Calculated properties

## gas-phase addition of HCOOH to MoOCl4 to form Mo(HCOO)(OH)Cl4
transition-state theory with Eckart tunneling on ωB97M-V//ωB97X-D3(BJ) results
remark: not checked against measurements; may be far slower at low pressure
decadic logarithm of the fraction of reactive collisions in the infinite-pressure limit at 100 °C: -20.4
decadic logarithm of the fraction of reactive collisions in the infinite-pressure limit at 200 °C: -17.2
decadic logarithm of the fraction of reactive collisions in the infinite-pressure limit at 300 °C: -15.1
decadic logarithm of the fraction of reactive collisions in the infinite-pressure limit at 400 °C: -13.6